Computed values

r2SCAN meta-GGA gives GaZnMg2Ba (I4mm) a mass per unit volume of 4.123 g cm⁻³, an average nearest-neighbour interatomic distance of 2.862 angstrom, an a of 4.763 angstrom, a lattice parameter c of 11.40 angstrom and an average distance from the Zn site to its 5 nearest neighbors of 2.823 angstrom.

HSE06 hybrid DFT predicts that ordered In0.25Ga0.5Al0.25Sb (Amm2) (-3% biaxial strain in the (100) plane) has a calculated smallest direct gap of 0.671 eV, an E_strain of 20.00 meV per atom and an average in-plane normal stress (+ tensile, − compressive) of -3.634 GPa.

r2SCAN+rVV10 predicts that SnGeBi2Te5 (R3m) (+0.8% uniaxial strain along [1-100]) has an a of 4.347 angstrom, a lattice parameter c of 54.81 angstrom, a mass per unit volume of 6.961 g cm⁻³, an average nearest-neighbour interatomic distance of 3.004 angstrom, a minimum first-shell distance around Sn of 2.964 angstrom and a longest Sn–neighbour distance in the first coordination sphere of 2.972 angstrom.

DFT (PBEsol) predicts that Zr2InN (R-3m) has a ΔHf of -1.21 eV per atom.

MACE-MPA-0 (machine-learned potential) gives BaSiSe3 (C2/m) a V/N of 30.8 Å3/atom.

DFT (PBEsol) gives SnAgBr3 (P1) (on the lattice of AgSnCl3) an average nearest-neighbour interatomic distance of 2.643 angstrom and an average distance from the Br site to its first coordination shell of 2.797 angstrom.

r2SCAN+rVV10 predicts that Mn2SrSb2 (I4/mmm) (at 0.5 GPa) has a highest spin moment of any atom of 4.178 μ_B.

M06 gives ordered Ga0.4Al0.6As (I-4m2) a calculated smallest direct gap of 2.453 eV.

SG4 gives BaCu2Sn2 (C2/m) a density of states within about 0.2 eV of the Fermi energy of 0.490 states/eV per atom.

PET-MAD-S 1.6 (machine-learned potential) predicts that Mo2WTaN4 (Pmm2) has a K0 of 276 GPa.

r2SCAN meta-GGA gives CdNa2S2 (P3m1) a me* of 0.19 m_0.

GW (G0W0@HSE06) gives TeO3 (R-3c) (+1.6% uniaxial strain along [0001]) a calculated smallest direct gap of 3.775 eV.